compound, space group, system, theory, result, experimental value
rock salt calcium oxide, "Fm-3m, No. 225", (110) in-plane biaxial strain of -2%, r2SCAN meta-GGA, calculated smallest direct gap 4.456 eV, "unstrained CaO (NaCl structure, Fm-3m): smallest direct gap = 6.88 eV (2 K, at X)"
Nb6WAl, Cmmm, -, r2SCAN meta-GGA, electron-phonon coupling constant λ 0.519; electrons' mean free path at 300 K 4.168 nm, -